Computed values

We ran DFT (PBEsol) on magnesium bismuth oxide (MgBiO3) (space group R-3, no. 148) and found that its hole effective mass m_h* harmonically averaged over directions is 1.663 m₀, its Voigt–Reuss–Hill shear modulus is 66.11 GPa, its VRH Young's modulus is 168.5 GPa, its c11 is 223.1 GPa and its c12 is 85.71 GPa.
When ordered Mg0.25Hg0.5Zn0.25S (space group P3m1, no. 156) is calculated with MS-PBEl, the hole effective mass m_h* harmonically averaged over directions is 0.326 m₀.